First-principles data

fluorinated monoclinic HfO2(-111), with 18.3 F per nm², ligand transfer F* + SiF2Cl2 → Cl* + SiF3Cl, which hands Cl to a top Hf atom (originally bonded to 5 F and 3 O), 1.31 nm² cell by r2SCAN+rVV10 (remark: other bonds change too; the product has a lower form; the starting site has a lower form; the surface is metastable, as it has a lower form) -> d(Cl–Hf) of the new bond in the product 2.60 Å